At the r²SCAN level, Fe3RuCoNi2 (#38) (remark: doubtful: the cell and its end members may not have kept one structure) shows a mixing energy relative to Fe4CoNi2 and Ru4CoNi2 in the Fmm2 structure of 2.484 meV per atom.